DFT results

Q: What does HSE give for the HgZnTe2 (100) surface (Pna2_1, No. 33) (11.5-Å-thick slab)?
A: The theoretical smallest direct gap is 1.640 eV.